DFT results

1. Ir(111), with a quarter layer of O in fcc hollows (2×2), N atom (bonded to N, and to Ir of the surface) of intact adsorbed N2, coverage 0.98 per nm²: RPBE ΔSCF on r2SCAN+rVV10 geometries N 1s binding energy (referenced to the Fermi level, calibrated to one measured line) 400.39 eV
2. one Si atom on free-standing graphene with a single C vacancy: HSE06-D3(BJ) on r2SCAN+rVV10 geometries (remark: barely checked against measurements) atomic binding energy at the strongest binding site (free-atom reference, exothermic positive) 8.96 eV
3. non-crystalline InGaZnO4 formed by cooling at 3 kelvin per picosecond, Ga atom (bonded to 5 O; 3.08 Å from the defect) at an O vacancy (charge 0; the missing O was bonded to 3 In and 1 Zn; nearest metals In at 1.4 Å, In at 2.0 Å, In at 2.7 Å, Zn at 2.7 Å and Ga at 3.1 Å): r2SCAN (remark: such values missed their lab check; a learned potential made the glass; it may ionize in a larger cell) ⁷¹Ga quadrupolar coupling constant C_Q 21.1 MHz, EFG asymmetry parameter η 0.21
4. H interstitial at the coincidence-site-lattice interface between Al3Sc(111) and O-terminated α-SiO2(0001) (quartz), one solute per 0.87 nm² of interface, lattice-matched at 3:4 surface cells with a 30° twist, mismatch strain of 1.7% and 1.7% taken up by SiO2: RPBE (remark: the same calculation in r2SCAN missed its lab check; an idealized interface, with no sites tried inside the SiO2; the partner has distorted; a lower structure may exist; the conductor would break within itself first; the fracture surfaces are metastable; the bare oxygen-rich face may have a lower form) ΔW_sep per solute atom (Rice-Wang), solute on the Al3Sc fracture surface, negative for embrittlement -0.04 eV
5. interstitial H in a non-crystalline In-Ga-Zn mixed oxide (In:Ga:Zn = 1:1:2 by moles of metal), H attached to both Ga (1.64 Å) and In (2.21 Å), 2.40 Å from the closest O, charge state q = -1: r2SCAN (remark: a learned potential made the glass; this method's wavenumbers just missed their lab check) maximum harmonic vibrational wavenumber of H 1577 1/cm, net atomic charge of H from Bader analysis -0.46 e
6. bare (100) face of TiN, MoCl5 adsorbed on a full inhibitor layer of benzotriazole (bound by benzotriazole → C6H4N3* + ½ H2; 5.0 per nm²), 1.78 nm² supercell, gas pressure 10 Pa: transition-state theory on optB88-vdW//r2SCAN+rVV10 (remark: not checked against measurements; its electronic state is in doubt; the adsorbed precursor is ionized, so this holds only at about one per cell; with estimated vibrations) log10 of the equilibrium site occupancy (fraction of sites) by the intact molecule at 400 °C, neglecting reactions -4.9
7. silicon, In at a substitutional site next to B at a substitutional site (InSi–BSi), lowest-energy configuration for each charge state: HSE06 relaxation volume ΔV_rel of the -1 charge state, Fermi energy at the valence band edge -4.8 Å^3, defect relaxation volume in charge state -1 at E_F = E_CBM -2.0 Å^3, biaxial strain coefficient of the formation energy ((001) plane, tensile strain positive) in charge state -1, Fermi energy at the valence-band maximum 37 meV/%, strain derivative of the defect formation energy for uniaxial stress along [110] (tensile strain positive), charge state -1, E_F at the VBM, minimum over defect orientations 2 meV/%, maximum strain derivative of the defect formation energy over orientations, uniaxial tension along [110], charge state -1, Fermi level at the VBM 33 meV/%
8. wurtzite ZnO with Mg on 33.3% of the cation sites, (0001) film at 0% biaxial strain, one quasi-random Zn32Mg16O48 cell: PBEsol (remark: not checked against measurements) electromechanical coupling factor kt² 11.1 %
9. gaseous MoCl2(PMe3)2, name: dichlorobis(trimethylphosphine)molybdenum: r2SCAN-D4//ωB97X-D3(BJ) (remark: a ground state's spin is unsure) ΔE(quintet → triplet) excluding zero-point energy -0.08 eV
10. the reactant complex of the gas-phase ligand exchange Ir(acac)(CO)2 + Al(C2H5)3 → Ir(C2H5)(CO)2 + Al(C2H5)2(acac), singlet; acac: acetylacetonate: ωB97M-V//ωB97X-D3(BJ) (remark: not checked against measurements) H(298 K) − ΣH(free reactants, 298 K) -60.4 kJ/mol
11. the gas-phase dissociation Ta(NEt)I3⁻ → TaI3⁻ + NEt: ωB97M-V//ωB97X-D3(BJ) (remark: not checked against measurements; the double hybrid and the other functionals disagree) dissociation energy at 0 K 5.96 eV
12. transition state in the aqueous cleavage of the Si-N bond of Si(OH)3-N(SiH3)2 (a cluster model of silicon nitride) by water (helped by F⁻), 3 further explicit waters, etchant at 1 mol/L, direct path with no adduct; at this point: Si-O forms, Si-N breaks and H transfer: ωB97M-V/SMD//B3LYP-D4 Si(central)–N(leaving) Wiberg index 0.29, IAO charge on the central Si atom 1.82 e, partial charge on the leaving nitrogen from intrinsic atomic orbital analysis -1.11 e, Si-O Wiberg bond order (forming bond) 0.49
13. (338)[1-10] symmetric tilt GB in C11b-structured WSi2: PBEsol (remark: not checked against measurements; a lower structure may exist) interfacial energy of the grain boundary 2.304 J/m2
14. GaCl3 on am-HfO2 with a surface OH concentration of 6.7×10¹⁴ cm⁻², adsorbed as the whole molecule, 0.84 per square nanometre: HSE06-D3//r2SCAN+rVV10 (remark: not checked against measurements; one small patch, and a learned potential made the glass; counts from the monomer, though the vapour can be largely dimers; a bond of the surface opens) adsorption energy (negative if bound) -2.53 eV
15. gaseous Ru(dmpd)2, name: bis(2,4-dimethylpentadienyl)ruthenium: ωB97M-V//ωB97X-D3(BJ) Ru 4d AO contribution to the ionized MO (vertical ionization) 82 %, C 2p AO contribution to the ionized MO (vertical ionization) 11 %, r_rms (ionized orbital, vertical ionization) 1.4 Å
16. amorphous oxide with a metal composition of In:Ga:Zn = 10:1:1, In atom (neighbours O at 2.00, 2.10, 2.12 and 2.21 Å; H at 1.96 Å; nearest metal In at 3.05 Å; 1.96 Å from the defect) at an O vacancy holding one H (charge +1; as H on metal; the missing O was bonded to 4 In; nearest metals In at 2.2 Å, In at 2.2 Å, In at 2.3 Å, In at 2.3 Å and In at 3.4 Å): r2SCAN ΔSCF (remark: not checked against measurements; a learned potential made the glass; without the cell's charged background, about 0.2 eV higher per unit of positive charge) ΔBE(In 3d) relative to the In mean in the defect-free film 0.22 eV
17. HCOOH adsorbed on bare rutile TiO2(110), coverage 0.87 per nm², intact: r2SCAN+rVV10 (remark: at best metastable, as a reacted form is lower in r2SCAN+rVV10) surface distortion energy 0.47 eV, E(adsorbate in adsorbed geometry) − E(relaxed free adsorbate) 0.35 eV, interaction energy of the deformed adsorbate and surface -2.28 eV, nonlocal dispersion contribution to the adsorption energy -0.23 eV, adsorption-induced change in zero-point energy 0.02 eV, ω_max of the adsorbate (harmonic) 3070 1/cm
18. the reaction H2* → 2 H* on Si-terminated TaSi2(10-12): rev-vdW-DF2 (remark: DFT didn't follow the whole path) breaking H–H bond length in the transition state 0.78 Å, absolute value of the transition-state imaginary frequency, frozen slab 502 1/cm, net charge on the adsorbate at the saddle point (Bader partitioning) -0.06 e, zero-point vibrational energy correction to the forward reaction barrier 0.06 eV
19. conversion of the ring species cyclo[C(CHC)CHCHCHCHCH]* to cyclo[C(CC)CHCHCHCHCH]* with release of H* onto Ru(10-15): RPBE//rev-vdW-DF2 (remark: not checked against measurements) energy change of the surface reaction, each species adsorbed on its own 0.17 eV
20. TiSi in Pnma: PBEsol on rescaled r2SCAN geometries ΔH_f -0.85 eV/atom [expt.: TiSi (orthorhombic, Pnma): formation enthalpy = -39.2 kcal/mol, or -0.85 eV/atom]
21. the reaction OH* → H* + O* on Cu(111): harmonic transition-state theory on RPBE//rev-vdW-DF2 200 °C forward rate constant, log10(k/s⁻¹) -2.4, 300 °C forward rate constant, log10(k/s⁻¹) 0.3, 400 °C forward rate constant, log10(k/s⁻¹) 2.2, base-10 logarithm of the per-site reverse rate constant in s⁻¹ at 300 °C and unit coverages 4.9
22. the reaction Ti(CH3CH(CH3)O)* → Ti(CH3C(CH3)O)* + H* on Al-terminated γ-TiAl(110): harmonic transition-state theory on rev-vdW-DF2 (remark: this method missed its lab check on barriers; the barrier may be too low, as DFT didn't follow the whole path) 200 °C forward rate constant, log10(k/s⁻¹) 5.9, 300 °C forward rate constant, log10(k/s⁻¹) 7.1, 400 °C forward rate constant, log10(k/s⁻¹) 7.9, base-10 logarithm of the per-site reverse rate constant in s⁻¹ at 300 °C and unit coverages 6.7
23. the second transition state in the aqueous cleavage of the Al-O bond of [Al(OH)3-OSi(OH)3]⁻ (a cluster model of a silicate of Al) by HCl, 3 further explicit waters, etchant at 1 mol/L, its parts already together, a path on which the metal first binds the new group; at this point: Al-O breaks: B3LYP-D4/C-PCM d(Al–O) for the bond to the leaving group 2.594 Å, magnitude of the imaginary wavenumber 79 1/cm
24. silver solute at the Σ9 (114)[1-10] coincidence-site-lattice symmetric tilt boundary in bcc molybdenum, 0.84 nm² per solute atom: RPBE (remark: only its sign in r2SCAN was checked against measurements) effect of solute on work of separation, per solute atom, Rice-Wang (positive = cohesion-enhancing, negative = embrittling), without solute rearrangement to other surface sites -0.94 eV